Computed values

crystal & space group & theory & formation energy [eV per atom] \\
\hline
SnIr$_4$La$_2$Sb$_3$ & P$\bar{4}$m2, No. 115 & r2SCAN & -0.7 \\
SnRhNi & P4/nmm, No. 129 & r2SCAN & -0.2 \\